Within r2SCAN, BaSr₂(AsO₄)₂ (R-3m) is found to have a shear modulus G of 42 GPa and a Young's modulus of elasticity of 108 GPa.
A neutral vacant oxygen site in betaII-lithium cobalt silicate was studied in r2SCAN+U, where its M_tot(with vacancy) − M_tot(pristine) equals 0.00 μB.
Within r2SCAN, Ni₈Zn₆Te (P4/mmm) is found to have an incompressibility of 156 GPa.
Within r2SCAN+rVV10, the (001) surface of Cs3ThRu4Si2P2 (P4/nmm) is found to have a γ_surf of 0.1 J/m².
Copper in an interstitial position in In₃₄WN₃₆ (P3) was studied in r2SCAN (remark: may include the filling of a band), where its binding energy (BE) of one additional Cu atom equals 0.41 eV.
Within r2SCAN, Ca₃Cu₁₂NiO₁₆ (Fmm2) is found to have a mean atomic volume of 11 Å^3/atom.
Within HSE06, delafossite copper tantalum nitride is found to have a calculated smallest direct band-gap energy Eg,dir of 1.75 eV.
Within HSE06+D3, arsenic(III) sulfide (As₂S₃) (P2₁/c) is found to have a calculated electronic band gap of 2.5 eV. In experiments on it, the band gap is 2.5 eV (monoclinic).
Ni₈In₃GaN₂ (P2₁/m) was studied in r2SCAN, where its formation energy equals -0.1 eV per atom.
Within r2SCAN+rVV10, a (001)-oriented surface of Pb₂InTe₂Br (P2₁/m) is found to have a γ_surf of 0.3 J/m².
zinc-blende indium(III) antimonide (F-43m) was studied in HSE06, where its calculated smallest direct band-gap energy Eg,dir equals 0.37 eV and its calculated band gap with SOC equals 0.11 eV. In experiments on it, the band gap is 0.17 eV (zincblende, 300 K) and the band gap is 0.18 eV (cubic, 300 K).
A (111)-oriented surface of yttrium platinum antimonide (YPtSb) (F-43m) was studied in r2SCAN+rVV10 (remark: may be polar), where its γ_surf equals 1.7 J/m².
SrZn2Ga2N4 (P4/m) was studied in r2SCAN, where its mean atomic volume equals 12 Å^3/atom.
Sr₄SiTeS (I2₁2₁2₁) was studied in HSE06, where its calculated smallest direct band-gap energy Eg,dir equals 1.24 eV.
A (10-17)-oriented surface of Hf₂Zr₅B₄N₄ (R-3m) was studied in r2SCAN, where its work function φ equals 3.5 eV.
Within r2SCAN, LaBN2 (R-3c) is found to have a formation energy of -1.5 eV per atom.
A (111)-oriented surface of NiAg₂₇Al₄ (Pm-3m) (slab: large) was studied in r2SCAN, where its H₂O adsorption energy using the regularized-restored SCAN (r²SCAN) functional equals -0.47 eV, its NH₃ adsorption energy using the regularized-restored SCAN (r²SCAN) functional equals -0.93 eV and its r2SCAN adsorption energy difference (H₂O minus NH₃) equals 0.46 eV.
ZnNi₄O₅ (C2/m) was studied in r2SCAN+U, where its shear modulus G equals 100 GPa and its Young's modulus of elasticity equals 258 GPa.
Within r2SCAN, BeB₂N₂ (P3m1) is found to have a mean atomic volume of 6 Å^3/atom.
Sr₂CeZrO₆ (P2₁/c) was studied in r2SCAN, where its shear modulus G equals 66 GPa and its Young's modulus of elasticity equals 171 GPa.
Within the study of a defect in HSE06 (on r2SCAN's structures), a vacant sulfur site in BaThS₃ (Pnma) is found to have a distance of the deepest anion-vacancy transition level from the closest band edge in HSE06 of 0.54 eV and a donor level below the CBM (HSE06) of 0.13 eV.
TlSmMo2O8 (Pbcn) was studied in r2SCAN+rVV10, where its shear modulus G equals 16 GPa and its Young's modulus of elasticity equals 43 GPa.
MnCo₇As₂₃S (P1) was studied in r2SCAN, where its mean atomic volume equals 17 Å^3/atom.
Within r2SCAN, Na₃YIn₂S₆ (C2/m) is found to have a formation energy of -1.4 eV per atom.